SrC2N2Se2 in C2/c, -1.2% uniaxial strain along [001] / PBEsol / first-shell C bond distance (max.) 1.188 Å / average strain perpendicular to the loading direction 0.261 %
Cd3Zn2S4Se in R3m / revPBE+D3(BJ) / ΘD (elastic) 223.9 K
HfTiSi4 in F222, at 2.5 GPa / PBE / first-shell Ti bond distance (max.) 2.885 Å / volume strain εV -1.726 %
O3-NaScO2, (0001) in-plane biaxial strain of +1.5% / AM05 / calculated electronic band gap 4.07 eV
Ru2Cl3Br3 in Amm2 / r²SCAN+rVV10 / calculated electronic band gap 0.00 eV
ferroelectric orthorhombic HfO2, ε_[010] = -2.4%, uniaxial / HSE06@PBE / calculated direct band gap 6.481 eV; vs measured: unstrained HfO2 (phase not stated): smallest direct gap 5.9 eV
tetragonal PbSrSn2O6 in I-42m, no. 121 / PBE (remark: doubtful) / directional harmonic mean hole mass ⟨1/mh*⟩⁻¹ 1.508 m_0
trigonal ordered HgS0.5Se0.25Te0.25 in P3m1, no. 156, P3m1 configuration, 30% heteroatomic pairs / PBE (remark: doubtful: it includes the strain energy of another functional's geometry) / energy relative to the P3m1 ordering with 40% unlike pairs -0.390 meV/atom